With r2SCAN molecular dynamics, we obtain for one impact of a neutral 50 eV Ar atom on amorphous SiO2 with 1.4 free OH per nm² (incident at 75° from the normal, on a line that passes 1.09 Å from O 0.7 Å below the top and 0.87 Å from Si 1.7 Å below the top, slab at 0 K) (remark: the total energy wasn't well conserved; one trajectory, not a mean; a learned potential made the glass) a maximum recoil energy of any O target atom of 4.05 eV, a maximum recoil energy of any Si target atom of 8.13 eV and a maximum recoil energy of any H target atom of 0.27 eV.

With r2SCAN molecular dynamics, we obtain for one impact of a neutral 25 eV Ar atom on hydroxylated monoclinic HfO2(001), with 7.6 bridging OH per nm², after adding 7.6 HF per nm² (normal incidence aimed 1.80 Å from H and 0.96 Å from F, these being 0.1 Å above and 0.9 Å below the top respectively, slab at 0 K) (remark: the total energy wasn't well conserved; one trajectory, not a mean) a maximum recoil energy of any O target atom of 1.70 eV, a maximum recoil energy of any Hf target atom of 1.05 eV, a maximum recoil energy of any H target atom of 0.85 eV and a maximum recoil energy of any F target atom of 9.00 eV.